Simulation summary

Br$_{2}$Cl$_{2}$Ge [C2/c], at 4.5 gigapascals by DD-RSH-CAM => calculated bandgap energy 5.71 eV